detailed balance with unit sticking on r2SCAN+rVV10//rev-vdW-DF2 gives SiO* on Ru(10-15) (remark: the same calculation in rev-vdW-DF2 missed its lab check on binding energies) a log₁₀ of the desorption rate coefficient in s⁻¹ at 200 °C of -34.0, a log₁₀ of the desorption rate coefficient in s⁻¹ at 300 °C of -25.2 and a log₁₀ of the desorption rate coefficient in s⁻¹ at 400 °C of -19.0.

r²SCAN gives Sn substituting for Zn in GaInZnO4 (R3m) a shortest Sn–O bond length, q = +2 of 1.98 angstrom and a displacement of Sn from the lattice site in charge state +2 of 0.08 angstrom.

DD-r2SCAN + one-dimensional multiphonon theory with HSE06 coupling gives the Sc-H pair (Sc_Hf–H_i) in monoclinic HfO2 (P2_1/c) (net spin moment: 1 μB for charge +1, 0 μB for charge 0) (remark: the host also self-traps holes; from an extrapolated curve; near or past the s-wave limit, so it only shows fast capture; such values missed their lab check badly, and real capture can be far faster) a hole capture cross-section σp at 300 K via direct multiphonon emission, defect charge q = 0 before capture of 7.4e-14 cm².

binary-encounter-Bethe (BEB) theory on Hartree-Fock orbitals with an ωB97M-V threshold gives gaseous SiCl3(OiPr) (name: trichloro(isopropoxy)silane) (remark: not checked against measurements) a total electron-impact ionization cross section at 100 eV of 19.7 Å², a total electron-impact ionization cross section at 200 eV of 15.7 Å², a total electron-impact ionization cross section at 500 eV of 9.19 Å² and a total electron-impact ionization cross section at 1000 eV of 5.56 Å².